First-principles data

Task: estimate the PBEsol at r²SCAN's lattice result for an O self-interstitial adjacent to substitutional Sn on the Ga site in ZnGaInO4 in #10 (Ga and Zn ordered in rows, charge -1, Cs symmetry, local vibrational mode: the 2nd highest of 2 found about its light atoms, mainly a stretch of Sn-O) (remark: its lab check passed, but had no case like this; further local modes may be missing).
Answer: harmonic vibrational frequency 707 cm⁻¹